First-principles data

According to HSE06 ΔSCF on r²SCAN geometries, a Zn atom (neighbours O at 1.98, 2.03, 2.07, 2.16 and 2.45 Å; nearest metal Ga at 2.91 Å; 2.51 Å from the defect) at interstitial H (charge +1; as a hydroxyl; nearest metals In at 2.5 Å, Zn at 2.5 Å, Zn at 2.7 Å, Zn at 2.7 Å and In at 2.7 Å) in non-crystalline InGaZnO4 formed by cooling at 270 kelvin per picosecond (remark: not checked against measurements; a learned potential made the glass; without the cell's charged background, about 0.2 eV higher per unit of positive charge) has a Zn 2p core-level shift (CLS) from the mean Zn binding energy in the pristine film of 0.83 eV.